{"compound": "BiSbSe2Te", "system": "two-dimensional (2D) nanosheet, in-plane εxx = εyy = +1%", "method": "r2SCAN", "ionisation energy [eV]": 5.91}
{"compound": "BiInSe2Te", "system": "two-dimensional (2D) nanosheet, in-plane εxx = εyy = +0.5%", "method": "revPBE+D3", "remark": "doubtful", "ionisation energy [eV]": 5.71}
{"compound": "WMoS4", "system": "sheet", "method": "PBEsol", "ionisation energy [eV]": 5.86}
{"compound": "Hf2ZrS6", "system": "two-dimensional (2D) nanosheet", "method": "SCAN", "ionisation energy [eV]": 6.67}
{"compound": "WMo2S6", "system": "sheet, +3.6% biaxial strain in its plane", "method": "PBE", "ionisation energy [eV]": 5.66}
{"compound": "SiP", "system": "sheet, +2% biaxial strain in its plane", "method": "PBEsol", "ionisation energy [eV]": 5.79}
{"compound": "germanium carbide", "system": "two-dimensional (2D) nanosheet, -0.8% uniaxial strain along the shortest lattice vector", "method": "HSEsol", "ionisation energy [eV]": 5.35}
{"compound": "BiSb5Te9", "system": "two-dimensional (2D) nanosheet, +1% uniaxial strain along the shortest lattice vector", "method": "WC", "ionisation energy [eV]": 4.99}